DFT results

According to PBEsol on r2SCAN geometries, Rh solute in tantalum disilicide (TaSi2) in P6222 (chemical potentials bounded by the elemental phases or spontaneous vacancy formation, competing compounds not considered) (remark: the same calculation in r2SCAN missed its lab check) has an equilibrium activation energy of diffusion by Si vacancies, from its most stable site (Ta-rich) of 2.14 eV and an equilibrium activation energy of diffusion by Si vacancies, from its most stable site (Si-rich) of 4.67 eV.

At the RPBE on r2SCAN geometries level, dissolved Ge in ZrSi2 in Cmcm (rich limits set by the pure elements or spontaneous vacancies, ignoring other compounds) (remark: the same calculation in r2SCAN missed its lab check) shows an equilibrium activation energy of diffusion by Si vacancies, from its most stable site (Zr-rich) of 1.06 eV and an equilibrium activation energy of diffusion by Si vacancies, from its most stable site (Si-rich) of 1.89 eV.